Computed values

Calculations on Zn2CdMgS4 (Cm) with DFT (LDA) yield a theoretical band gap Eg of 1.78 eV.
Calculations on trigonal GST-124(10-11) surface (11.2-Å-thick slab) with DFT-PBE yield a specific surface energy of 0.22 J/m^2.
With DFT (LDA), we obtain for Ni2Ti2GeSi (P21/m) a N(E) within ~0.4 eV of EF of 0.557 states/eV per atom.
Calculations on PbAgY(10-10) surface (P-62m) (6.5-Å-thick slab) with DFT-PBE yield a specific surface energy of 1.05 J/m^2.
With DFT-PBE, we obtain for an iodine-on-tellurium substitution in ZnMgTe2 (P-4m2) (1 in every 16 substituted) a unit-cell parameter a of 4.516 Å, a unit-cell parameter c of 6.397 Å, an average nearest-neighbor distance at the 4-coordinate dopant site of 3.017 Å and a volume change per atom of 2.059 %.
With r2SCAN+D3(BJ), we obtain for HfBr4 (P2/c) a ΔHf of -1.82 eV atom⁻¹. When HfBr4 (cubic, Pa-3) is measured, the formation enthalpy is -766.1 kJ/mol (298 K).
With DFT (LDA), we obtain for WTiZrHfSi8 (P2) a N(E) within ~0.4 eV of EF of 0.309 states/eV per atom.
Calculations on MoW2Si6(001) surface (C222) (19.9-Å-thick slab) with DFT (r2SCAN) yield a work function of 4.18 eV.